Calculated properties

crystal & space group & case & functional & result \\
\hline
ordered W$_{0.5}$Mo$_{0.5}$Ru$_3$ & P$\bar{6}$m2, #187 & +3% biaxial strain in the (0001) plane & DFT (LDA) & density of states within about 0.2 eV of the Fermi level 1.031 states/eV per atom \\
ReWS$_2$Se$_2$ & P$\bar{6}$m2, #187 & +1.5% biaxial strain in the (0001) plane & optB88-vdW & density of states within about 0.2 eV of the Fermi level 0.579 states/eV per atom; mean in-plane stress, positive in tension 2.155 GPa \\
orthorhombic PtSi & Pnma & -1% uniaxial strain along [010] & revPBE & density of states within about 0.2 eV of the Fermi level 0.239 states/eV per atom \\
CoFeB$_2$ & I$\bar{4}$m2, #119 & -1.5% biaxial strain in the (001) plane & DFT (PBE) & density of states within about 0.2 eV of the Fermi level 0.518 states/eV per atom; spin polarisation near the Fermi level -46.02 %; largest spin moment on one atom 1.573 μB; energy relative to the unstrained cell 5.943 meV/atom; mean in-plane stress, positive in tension -7.792 GPa \\